Simulation summary

Formula; System; Theory; Remark; Result
short-circuited Ru(0001)/wurtzite AlN(0001)/Ru(0001) capacitor; 10 cation planes thick, hcp Ru strained to fit the film, abrupt single-domain model, planes counted from the interface that the polarization points away from; r2SCAN+rVV10; not checked against measurements; "out-of-plane component of the cation–anion relative polar displacement for cation layer 1 0.57 Å; out-of-plane component of the cation–anion relative polar displacement for cation layer 2 0.59 Å; out-of-plane component of the cation–anion relative polar displacement for cation layer 3 0.59 Å; out-of-plane component of the cation–anion relative polar displacement for cation layer 4 0.59 Å; out-of-plane component of the cation–anion relative polar displacement for cation layer 5 0.59 Å; out-of-plane component of the cation–anion relative polar displacement for cation layer 6 0.59 Å"
amorphous oxide of Ga and Zn in the atomic ratio 1:2; O atom (bonded to 2 Ga and 1 Zn at 1.82 to 1.92 Å), undefected host, quenched structure no. 2; LAK on r2SCAN geometries; "such values missed their lab check; a learned potential made the glass"; ¹⁷O NMR quadrupolar coupling parameter C_Q 4.94 MHz
4H-CSi; substitutional Y impurity at the Si site (Y_Si), 4H, Si(k) site, q = -1, defect concentration 1×10²⁰ cm⁻³, free-carrier scattering neglected, directionally averaged; r2SCAN + T-matrix and Boltzmann transport; this method missed its lab check on dopants that give free carriers; lattice thermal conductivity at 300 K with defect scattering from the mass difference only 201 W/m·K
dissociative ionization of gaseous ZnO by electron impact to give Zn + O⁺ + 2 e⁻; -; ωB97M-V//ωB97X-D3(BJ); "not checked against measurements; spin-contaminated; the neutral has a lower form"; thermodynamic threshold (T = 0 K) 14.90 eV